First-principles data

gas-phase dissociative electron attachment e⁻ + EtCOMe → CH3CHC(O)CH3⁻ + H, parent molecule: 2-butanone | PBE0-D3(BJ)//ωB97X-D3(BJ) (remark: not checked against measurements) | thermodynamic threshold energy at 0 K: 2.27 eV
product complex for the gas-phase ligand-exchange reaction CoCl2 + Al(CH3)3 → Co(CH3)Cl + Al(CH3)2Cl, quartet spin state | ωB97X-D3(BJ) | Co–Cl separation for the bond that undergoes scission in the reaction: 2.32 Å | Mayer bond order for the cobalt–chlorine bond that undergoes cleavage in the reaction: 0.55 | Al–C separation for the bond that undergoes scission in the reaction: 4.95 Å | Mayer bond order for the aluminum–carbon bond that undergoes cleavage in the reaction: 0.00 | d(Co–C) for the bond formed by the reaction: 1.95 Å | Mayer bond order (MBO) of the Co–C bond created during the reaction: 1.09
cleavage of hydrogen from surface-bound CH2CHCHCH, with CHCHCHCH and H both staying adsorbed, on C54-TiSi2(111) terminated by silicon | rev-vdW-DF2 (remark: the surface itself rearranges) | carbon-hydrogen distance in the activated complex (bond being broken): 1.50 Å | abs(ν_imag) at the TS, rigid slab: 713 cm⁻¹ | Bader charge on the adsorbate in the transition state (net): -2.03 e | change in forward activation energy on including zero-point energy: -0.15 eV
a-GaZnO (Ga:Zn = 1:1), Ga atom (neighbours O at 1.84, 1.85, 1.86 and 1.95 Å; nearest metal Zn at 2.76 Å; 4.65 Å from the defect) at an O vacancy (charge +1; the missing O was bonded to 1 Ga and 2 Zn; nearest metals Zn at 1.6 Å, Zn at 2.0 Å, Ga at 2.8 Å, Ga at 3.2 Å and Ga at 3.4 Å) | LAK on r²SCAN geometries (remark: a learned potential made the glass; this form is never the stable one in HSE06) | s-channel spin population in the atom's projector augmented-wave sphere: 0.002 electrons | p-orbital spin population in the atom's PAW sphere: 0.001 electrons | spin-up minus spin-down d occupation in the atom's PAW sphere: 0.000 electrons
Al(CH3CH(CH2)CH3)2(iPr-amd) adsorbed on Al/Co-terminated CoAl(110), iPr-amd: N,N'-diisopropylacetamidinate | detailed balance with unit sticking on rev-vdW-DF2 (remark: this method missed its lab check on binding energies) | log10 of the desorption rate constant in s⁻¹ at 200 °C: 6.1 | log10 of the desorption rate constant in s⁻¹ at 300 °C: 8.9 | log10 of the desorption rate constant in s⁻¹ at 400 °C: 10.8
hydroxylated m-HfO2(-111) surface (OH coverage: 2.3 nm⁻² terminal, 2.3 nm⁻² bridging), band of the O-H stretch of weakly hydrogen-bonded OH bonded to two Hf (one mode per cell) at the reacting site after the step OH* + aniline → NHPh* + H2O, supercell cross-section 1.3 nm² | DFT-PBEsol (remark: the product may have lower forms) | ⟨d⟩ of the stretching bonds: 0.992 Å
In-Ga-Zn oxide (amorphous, 5:1:6 metal atomic ratio), In atom (bonded to 6 O at 2.08 to 2.33 Å) (the higher in coupling of 2 such), pristine structure from quench run 3 | r²SCAN with semicore states (remark: such values missed their lab check, which had only other elements; a learned potential made the glass) | indium-115 quadrupolar coupling C_Q: 198 MHz
otherwise H-covered Ge(001)-2×1, reaction Br* + H* → HBr(g) (recombinative desorption) at the two atoms of one dimer (Ge-Br and Ge-H), 2.56 nm² cell | r²SCAN+rVV10 (remark: the saddle may be that of another motion) | zero-point correction to the activation barrier: -0.04 eV
HZO (No. 7), V_Hf-H_i pair, chemically ordered alloy, most stable configuration at every charge state | DFT (r2SCAN) (remark: not checked against measurements) | lowest of the three principal elastic dipole components, charge -3, Fermi level pinned to the VBM (positive = lattice dilation): 3.0 eV | elastic dipole P_mid (intermediate eigenvalue, positive for outward expansion of the crystal), charge -3, EF = VBM: 11.1 eV | highest principal component of the elastic dipole tensor, P_max (charge state -3, Fermi level at the valence band maximum, positive for expansion of the host): 13.7 eV
MoSi2, (4 3 -1) surface, C11b structure, unreconstructed, vicinal to (110), third lowest-energy edge termination in PBEsol at midway chemical potentials, whose least coordinated atom is Mo with 5 neighbours, with 1 fewer Si atom per period than the crystal and its terraces would have | DFT-PBEsol (remark: not checked against measurements) | surface energy per unit area (chemical potentials midway between the pure elements' limits): 2.83 J/m2
Pt_Cu in the outermost atomic layer of Cu(100) | rev-vdW-DF2 | h_Pt above the clean-surface top atomic plane: 0.10 Å | distance of Pt from the ideal lattice position: 0.10 Å | shortest d(Pt–Cu): 2.58 Å | AIM atomic charge q_Pt: -0.59 e | Δr_max (host atoms): 0.07 Å
bare Ru(0001) surface, C atom (in C4H9S; bonded to 2 H, C and S) of reacted BuSH (split into C4H9S (on Ru) and H (on Ru)), adsorbed at an areal density of 0.99/nm² | PBEsol ΔSCF on r²SCAN+rVV10 geometries (remark: not checked against measurements; other products may be lower) | core-level C 1s binding-energy shift (relative to C bonded to 2 H, C and S in gaseous BuSH, after adding the adsorbate-free surface's work function): -1.26 eV
gas-phase dissociation HiPr-fmd → (CH3)2CHNCHNH + iPr, parent molecule: N,N'-diisopropylformamidine | r²SCAN-D4//ωB97X-D3(BJ) (remark: not checked against measurements) | BDE(0 K): 3.05 eV
YCo2B2 (I4/mmm) | RPBE (remark: not checked against measurements) | spin-summed Fermi surface area: 21.2 Å⁻² | mean Fermi velocity vF: 5.20 ×10⁵ m/s | g(EF), electronic density of states per atom at the Fermi level: 0.318 states/(eV atom)
β-Ga2O3 (C2/m), C on O's site, threefold (two tetrahedral Ga neighbors) O site, neutral, C relaxed off the site, averaged over directions | r²SCAN + T-matrix and Boltzmann transport (remark: this method missed its lab check) | critical defect concentration for a 10% drop in κL at 300 K: 8.6e+19 per cm³
hydrogen interstitial defect in a-Ga-Zn-O, Ga/Zn = 2/1, 168-atom supercell, sample 5, EF at the CBM, referenced to ½H2 | DD-PBE0 (remark: a learned potential made the glass; the activation energy is too high, to judge by measurements) | sum of the lowest formation energy and the long-range migration barrier, charge +1: 1.56 eV
Ag(111) surface carrying 1.2 adsorbed iodine atoms per nm², with no termination before adsorption, reaction 1/2 I2(g) → I(surface), 0.86 nm^2 surface supercell | RPBE//r²SCAN+rVV10 (remark: r2SCAN+rVV10 missed its lab check) | average ΔE of reaction over the coverage range from zero to the present coverage: -0.92 eV
AlN(10-10) surface with each top-layer Al capped by one NH2 and each top-layer N by one H, band of the scissor of NH2 bonded to Al and Hf (mixed with the scissor of NH2 bonded to Al; one mode per cell) at the reacting site after the step N-H* + HfCl4 → N-HfCl3* + HCl, supercell cross-section 0.9 nm² | HSE06-D3(BJ) (remark: the product may have lower forms) | harmonic normal-mode frequency: 1554 cm⁻¹
Y,Ga-codoped m-ZrO2 (P21/c), 6.25% Y and 6.25% Ga per cation site, compensating V_O on 3.12% of O sites, σ = 0, single SQS configuration, Zr28Y2Ga2O62 | hybrid DFT (HSE06) (remark: not checked against measurements) | average high-frequency dielectric constant ε∞: 4.36
tetragonal magnesium fluoride, Y_Mg defect | hybrid DFT (HSE06) (remark: this method missed its lab check on levels) | emission linewidth at 300 K for hole capture by the 0 charge state: 0.76 eV
wurtzite-type GaN with erbium substituted on 25% of the cation sites, stress-free, Ga36Er12N48 SQS supercell, one configuration, monodomain | r²SCAN+rVV10 | clamped-ion piezoelectric constant e33: -0.82 C m⁻² | ionic contribution to the piezoelectric coefficient e33: 2.40 C m⁻² | elastic constant C33 without internal-strain relaxation: 370 GPa
argutite (germanium dioxide), Mg_Ge defect | r²SCAN with HSE06 band edges + a polaron self-interaction correction (remark: such peaks were too low in GaN) | PL band maximum ħω_max for radiative capture of a CBM electron in charge state -1: 1.28 eV
electron-impact ion-pair formation of Mo⁺ and S⁻ from gas-phase MoS | B2GP-PLYP-D3(BJ)//ωB97X-D3(BJ) (remark: not checked against measurements) | thermodynamic threshold energy at 0 K: 8.73 eV
isolated neutral Zn–Ir diatomic system, lowest-energy electronic state found | scalar-relativistic r²SCAN | energy of the second-lowest electron configuration found relative to the lowest at r = 0.35 Å: 0.10 eV | energy of the second-lowest electron configuration found relative to the lowest at r = 0.4 Å: 0.27 eV | energy of the second-lowest electron configuration found relative to the lowest at r = 0.45 Å: 0.14 eV | energy of the second-lowest electron configuration found relative to the lowest at r = 1.5 Å: 0.47 eV | energy of the second-lowest electron configuration found relative to the lowest at r = 1.6 Å: 0.01 eV | energy of the second-lowest electron configuration found relative to the lowest at r = 1.8 Å: 0.27 eV
homogeneous gas reaction RuOF4 + CH3OH → Ru(CH3O)(OH)F4 (addition route) | transition-state theory with Eckart tunneling on r²SCAN-D4//ωB97X-D3(BJ) (remark: not checked against measurements; spin-contaminated; needs a change of spin, so may be far slower; may be far slower at low pressure) | log10 of the high-pressure-limit rate constant (cm³ molecule⁻¹ s⁻¹) for the triplet pathway at 100 °C: -20.3 | log10 of the high-pressure-limit rate constant (cm³ molecule⁻¹ s⁻¹) for the triplet pathway at 200 °C: -18.8 | log10 of the high-pressure-limit rate constant (cm³ molecule⁻¹ s⁻¹) for the triplet pathway at 300 °C: -17.8 | log10 of the high-pressure-limit rate constant (cm³ molecule⁻¹ s⁻¹) for the triplet pathway at 400 °C: -17.0
isolated neutral He–Ga diatomic system, lowest state found, V(r)/(Z_1Z_2e²/4πε_0r) | scalar-relativistic r²SCAN (remark: not checked against measurements) | screening function φ(0.3 Å): 0.176 | screening function φ(0.35 Å): 0.140 | screening function φ(0.4 Å): 0.114 | screening function φ(0.45 Å): 0.0946 | screening function φ(0.5 Å): 0.0797 | screening function φ(0.6 Å): 0.0574
aqueous-phase Si–Br bond breaking by F⁻ attack on a SiH2(SiH3)–Br cluster representing silicon after halogen etching, microsolvated by 3 extra waters, 1 mol/L etchant, associative route | DLPNO-CCSD(T)/CBS//B3LYP-D4 plus ωB97M-V/SMD solvation (remark: this method missed its lab check) | relative Gibbs energy of the pre-reactive complex (25 °C, separated reactants as zero): 34.4 kJ mol⁻¹ | Gibbs free energy of the intermediate (adduct) relative to the separated reactants at 25 °C: -30.1 kJ mol⁻¹ | ΔG(separated reactants → product complex) at 25 °C: -47.5 kJ mol⁻¹
dissociative electron ionisation of an isolated CoHCl molecule giving neutral CoCl, H⁺ and 2 outgoing electrons | r²SCAN-D4//ωB97X-D3(BJ) (remark: not checked against measurements) | thermodynamic threshold energy at 0 K: 16.23 eV
Y on Si's site in a stack of amorphous SiO2 between Ru(0001) electrodes with 1.1 more O per nm², 2.6 Å from the outermost electrode plane at interface 1, site bonded to 4 O, 10.5×10¹³ cm⁻² | DFT (r2SCAN) (remark: one site in one model; another form of the defect shifts it differently; only its sign was checked against measurements) | electron injection barrier shift (positive = EWF increase): 0.61 eV
NaCl-type Ga0.75Sc0.25N with Al substituting 33.3% of the cations, σ = 0, single SQS configuration, Ga20Al16Sc12N48 | r²SCAN+rVV10 | average effective coordination number of N: 5.8 | mean N bond length: 2.110 Å
C2H4* + O* -> CH2CH* + OH* on Co (0001) | r²SCAN+rVV10//rev-vdW-DF2 (remark: not checked against measurements) | reaction energy relative to isolated adsorbed species, without coadsorbate interactions: 0.28 eV
RuCp2 adsorbed on bare NiAl(110), coverage 1.08 per nm², intact | r²SCAN+rVV10 (remark: this method missed its lab check) | adsorption energy E_ads (negative = exothermic): -0.63 eV